Simulation summary

At the PBEsol + a Boltzmann size-effect model level, PtLi (P-6m2) (orientation-averaged, single crystal, diffuse surface scattering (p = 0)) (remark: not checked against measurements; its bulk resistivity comes from a calculation that missed its lab check) shows a ρ(295 K) of a square wire, w = h = 5 nm of 37.7 uOhm cm, a ρ(295 K) of a square wire, w = h = 10 nm of 22.0 uOhm cm, a ρ(295 K) of a square wire, w = h = 20 nm of 14.0 uOhm cm and a ρ(295 K) of a square wire, w = h = 50 nm of 9.12 uOhm cm.

At the r²SCAN + a Boltzmann size-effect model level, breithauptite (nickel antimonide) (P63/mmc) (orientation-averaged, single crystal, diffuse surface scattering (p = 0)) (remark: not checked against measurements; its bulk resistivity comes from a calculation that missed its lab check) shows a ρ(295 K) of a square wire, w = h = 5 nm of 28.4 uOhm cm, a ρ(295 K) of a square wire, w = h = 10 nm of 18.2 uOhm cm, a ρ(295 K) of a square wire, w = h = 20 nm of 13.1 uOhm cm and a ρ(295 K) of a square wire, w = h = 50 nm of 10.1 uOhm cm.

According to r²SCAN + a Boltzmann size-effect model, L12 Zn3Nb (monocrystalline with (110) top facet, current flow in the plane of that facet and normal to [001], zero surface specularity) (remark: not checked against measurements; its bulk resistivity comes from a calculation that missed its lab check) has a ρ(295 K) of a square wire, w = h = 5 nm of 33.5 uOhm cm, a ρ(295 K) of a square wire, w = h = 10 nm of 23.4 uOhm cm and a ρ(295 K) of a square wire, w = h = 20 nm of 17.7 uOhm cm.

According to PBEsol + a Boltzmann size-effect model, In3Ni2 (P-3m1) (orientation-averaged, single crystal, diffuse surface scattering (p = 0)) (remark: not checked against measurements; its bulk resistivity comes from a calculation that missed its lab check) has a ρ(295 K) of a square wire, w = h = 5 nm of 36.8 uOhm cm, a ρ(295 K) of a square wire, w = h = 10 nm of 22.2 uOhm cm, a ρ(295 K) of a square wire, w = h = 20 nm of 14.6 uOhm cm and a ρ(295 K) of a square wire, w = h = 50 nm of 10.1 uOhm cm.

At the r²SCAN + a Boltzmann size-effect model level, rock-salt tin monophosphide ((110) single crystal, transport along [1-10], fully diffuse surface scattering (p = 0)) (remark: not checked against measurements; its bulk resistivity comes from a calculation that missed its lab check) shows a ρ(295 K) of a square wire, w = h = 5 nm of 28.6 uOhm cm, a ρ(295 K) of a square wire, w = h = 10 nm of 18.6 uOhm cm and a ρ(295 K) of a square wire, w = h = 20 nm of 13.6 uOhm cm.

According to RPBE + a Boltzmann size-effect model, Ir3LuB2 (P6/mmm) (orientation-averaged, single crystal, diffuse surface scattering (p = 0)) (remark: not checked against measurements; its bulk resistivity comes from a calculation that missed its lab check; the phonons aren't converged; the lattice has imaginary phonons at 295 K in one or more functionals) has a ρ(295 K) of a square wire, w = h = 5 nm of 139 uOhm cm, a ρ(295 K) of a square wire, w = h = 10 nm of 112 uOhm cm, a ρ(295 K) of a square wire, w = h = 20 nm of 98.9 uOhm cm and a ρ(295 K) of a square wire, w = h = 50 nm of 91.2 uOhm cm.

At the r²SCAN + a Boltzmann size-effect model level, B2 RuSc (monocrystalline with (111) top facet, current flow in the plane of that facet and normal to [10-1], zero surface specularity) (remark: not checked against measurements; its bulk resistivity comes from a calculation that missed its lab check) shows a ρ(295 K) of a square wire, w = h = 5 nm of 22.2 uOhm cm, a ρ(295 K) of a square wire, w = h = 10 nm of 14.3 uOhm cm and a ρ(295 K) of a square wire, w = h = 20 nm of 10.3 uOhm cm.

According to r²SCAN + a Boltzmann size-effect model, MnP-type PdSi (Pnma) ((010) top surface, current along [100], single crystal with fully diffuse surfaces) (remark: not checked against measurements; its bulk resistivity comes from a calculation that missed its lab check) has a ρ(295 K) of a square wire, w = h = 5 nm of 24.6 uOhm cm, a ρ(295 K) of a square wire, w = h = 10 nm of 18.6 uOhm cm and a ρ(295 K) of a square wire, w = h = 20 nm of 15.4 uOhm cm.

According to RPBE + a Boltzmann size-effect model, L10 CuAu (P4/mmm) ((101) top surface, current in that plane and perpendicular to [010], single crystal with fully diffuse surfaces) (remark: not checked against measurements; its bulk resistivity comes from a calculation that missed its lab check; the lattice has imaginary phonons at 295 K in one or more functionals) has a ρ(295 K) of a square wire, w = h = 5 nm of 23.3 uOhm cm, a ρ(295 K) of a square wire, w = h = 10 nm of 13.2 uOhm cm and a ρ(295 K) of a square wire, w = h = 20 nm of 8.13 uOhm cm.

At the RPBE + a Boltzmann size-effect model level, Ag5Ba (P6/mmm) (orientation-averaged, single crystal, diffuse surface scattering (p = 0)) (remark: not checked against measurements; its bulk resistivity comes from a calculation that missed its lab check) shows a ρ(295 K) of a square wire, w = h = 5 nm of 65.4 uOhm cm, a ρ(295 K) of a square wire, w = h = 10 nm of 45.7 uOhm cm, a ρ(295 K) of a square wire, w = h = 20 nm of 35.7 uOhm cm and a ρ(295 K) of a square wire, w = h = 50 nm of 30.0 uOhm cm.

At the r²SCAN + a Boltzmann size-effect model level, L12 Ir3Hf (monocrystalline with (110) top facet, current flow in the plane of that facet and normal to [001], zero surface specularity) (remark: not checked against measurements; its bulk resistivity comes from a calculation that missed its lab check) shows a ρ(295 K) of a square wire, w = h = 5 nm of 27.7 uOhm cm, a ρ(295 K) of a square wire, w = h = 10 nm of 19.2 uOhm cm and a ρ(295 K) of a square wire, w = h = 20 nm of 14.8 uOhm cm.

At the r²SCAN + a Boltzmann size-effect model level, Cu2CaGe2 (I4/mmm) (monocrystalline with (100) top facet, current flow in the plane of that facet and normal to [010], zero surface specularity) (remark: not checked against measurements; its bulk resistivity comes from a calculation that missed its lab check) shows a ρ(295 K) of a square wire, w = h = 5 nm of 22.0 uOhm cm, a ρ(295 K) of a square wire, w = h = 10 nm of 14.8 uOhm cm and a ρ(295 K) of a square wire, w = h = 20 nm of 10.9 uOhm cm.

According to PBEsol + a Boltzmann size-effect model, Ni5Al3 (Cmmm) (averaged over orientations, single crystal with fully diffuse surfaces, with the a axis shorter than b) (remark: not checked against measurements; its bulk resistivity comes from a calculation that missed its lab check) has a ρ(295 K) of a square wire, w = h = 5 nm of 40.0 uOhm cm, a ρ(295 K) of a square wire, w = h = 10 nm of 26.6 uOhm cm, a ρ(295 K) of a square wire, w = h = 20 nm of 19.9 uOhm cm and a ρ(295 K) of a square wire, w = h = 50 nm of 15.9 uOhm cm.

At the RPBE + a Boltzmann size-effect model level, ZnPd5P (P4/mmm) (orientation-averaged, single crystal, diffuse surface scattering (p = 0)) (remark: not checked against measurements; its bulk resistivity comes from a calculation that missed its lab check) shows a ρ(295 K) of a square wire, w = h = 5 nm of 47.3 uOhm cm, a ρ(295 K) of a square wire, w = h = 10 nm of 30.4 uOhm cm, a ρ(295 K) of a square wire, w = h = 20 nm of 21.9 uOhm cm and a ρ(295 K) of a square wire, w = h = 50 nm of 16.9 uOhm cm.

At the r²SCAN + a Boltzmann size-effect model level, Ga2IrLi (Fm-3m) (monocrystalline with (111) top facet, current flow in the plane of that facet and normal to [10-1], zero surface specularity) (remark: not checked against measurements; its bulk resistivity comes from a calculation that missed its lab check) shows a ρ(295 K) of a square wire, w = h = 5 nm of 33.5 uOhm cm, a ρ(295 K) of a square wire, w = h = 10 nm of 25.2 uOhm cm and a ρ(295 K) of a square wire, w = h = 20 nm of 21.2 uOhm cm.

At the r²SCAN + a Boltzmann size-effect model level, ZrSi2 (Cmcm) ((111) top surface, current in that plane and perpendicular to [10-1], single crystal with fully diffuse surfaces) (remark: not checked against measurements; its bulk resistivity comes from a calculation that missed its lab check) shows a ρ(295 K) of a square wire, w = h = 5 nm of 120 uOhm cm, a ρ(295 K) of a square wire, w = h = 10 nm of 76.7 uOhm cm and a ρ(295 K) of a square wire, w = h = 20 nm of 54.4 uOhm cm.